Task: estimate the LDA result for I substituting for Te in HfTe4 (C2/c) (1 in 24).
Answer: electronic DOS in a window of about ±0.4 eV centered on the Fermi energy 0.278 states/eV per atom

Q: What does r2SCAN give for Cu substituting for Ag (site 1 of 3) in Pd2Ag5 (C2/m) (1 in 20)?
A: The electronic DOS in a window of about ±0.4 eV centered on the Fermi energy is 0.263 states/eV per atom.

Task: estimate the PBEsol result for substitutional Re on the Sn site in L12 Pt3Sn (1 in every 8 substituted).
Answer: electronic DOS in a window of about ±0.4 eV centered on the Fermi energy 0.533 states/eV per atom, DOS spin polarization near E_F 8.41 % and largest single-site spin moment (m_max) 1.140 μB

Q: What does r2SCAN give for a Sb_Mo center (next to 4 S and 2 Se) in triclinic MoVS3Se (P1) (site fraction 1/4)?
A: The electronic DOS in a window of about ±0.4 eV centered on the Fermi energy is 0.502 states/eV per atom.

Q: What does PBEsol give for Sn substituting for Si in ScHf2Si2 (P4/mbm) (1 in 12)?
A: The electronic DOS in a window of about ±0.4 eV centered on the Fermi energy is 0.795 states/eV per atom.

Q: What does BEEF-vdW give for P substituting for Te in Co2PtTe4 (I41/amd) (1 in 16)?
A: The electronic DOS in a window of about ±0.4 eV centered on the Fermi energy is 0.498 states/eV per atom.

Q: What does HSE06 give for orthorhombic Y6AsPSb4 (Cmmm)?
A: The electronic DOS in a window of about ±0.4 eV centered on the Fermi energy is 0.084 states/eV per atom, the VRH shear modulus G is 44.68 GPa, the Young's modulus (Voigt–Reuss–Hill average) is 110.2 GPa, the alloy formation enthalpy from the I4/mmm parent compounds Y3PSb2 and Y3AsSb2 is 0.872 meV/atom, the Hill-averaged Poisson ratio is 0.234 and the longitudinal wave velocity of the polycrystalline aggregate is 4.775 km s⁻¹.

Task: estimate the MVS result for a S_C center in orthorhombic Sc3CP (Cmcm) (site fraction 1/6) (remark: doubtful: the average over energy may be far from the value at the Fermi level itself, and can even change the other way).
Answer: electronic DOS in a window of about ±0.4 eV centered on the Fermi energy 0.637 states/eV per atom